## cubic Si (space group #227), Hf dopant at an Si lattice site, 1/2⟨110⟩{001} Lomer edge dislocation,, Burgers vector 1/2⟨110⟩, line along ⟨110⟩, glide plane (001), core structure: 5/7 ring, one defect per 15.4 Å of line
r2SCAN meta-GGA results
remark: the crystal between the cell's cores is strongly sheared
d_min(Hf–X) in bulk, X = any neighboring atom, charge state 0: 2.58 Å
Löwdin atomic charge on Hf in the bulk (q = 0): 0.87 e
relaxation volume in the bulk, charge state 0: 14.7 Å³